monoclinic AlKS2 (space group #15) by AK13 -> me* 1.37 m_e
rhombohedral ZrTe2 (space group #166) by r2SCAN+D3(BJ) -> lowest ω_opt(Γ) (< 0 if imaginary) 102.0 cm^-1
monoclinic PbCu2STeSe (space group #4) by r2SCAN -> DOS near EF (about ±0.4 eV) 0.673 states/eV per atom
trigonal K6O2Te (space group #162) by SevenNet-l3i5 (machine-learned potential) -> bulk elastic modulus 24 GPa
Ta2W3Ti2 (space group R-3m) by BEEF-vdW -> mean atomic volume 16.8 Å^3/atom
In4NSbPAs (space group Cm) by r2SCAN -> mean bond length at the P site for 4-fold coordination 2.562 Å, mean bond length at the Sb site for 4-fold coordination 2.802 Å
gamma-InSe (space group R3m), -2% uniaxial strain along [1-100] by r2SCAN+D3(BJ) -> E(ε) − E(0) 2.239 meV atom⁻¹, uniaxial stress (tension positive) -1.207 GPa
Al2BP3 (space group Imm2), +0.75% biaxial strain in the (001) plane by PBEsol -> E(ε) − E(0) 1.017 meV atom⁻¹, ⟨σ∥⟩ (tension positive) 1.272 GPa